Task: estimate the r²SCAN ΔSCF result for an O atom (neighbours Zn at 1.92 Å (which has 3 O), In at 2.14 Å (5 O), Zn at 2.25 Å (4 O), In at 2.37 Å (3 O); 2.11 Å from the defect) at an O vacancy holding one H (charge -1; as H on metal; the missing O was bonded to 1 In, 1 Ga and 1 Zn; nearest metals Zn at 1.6 Å, Ga at 2.1 Å, In at 2.7 Å, In at 3.6 Å and In at 3.7 Å) in low-density amorphous InGaZnO4 (5.24 g/cm³) (remark: not checked against measurements; a learned potential made the glass; metals trap two of the electrons, and in HSE06 such forms are almost never as stable as charge +1; includes a lasting rearrangement of the glass; without the cell's charged background, about 0.2 eV higher per unit of positive charge).
Answer: E_B(O 1s) − ⟨E_B(O 1s, defect-free film)⟩ -0.18 eV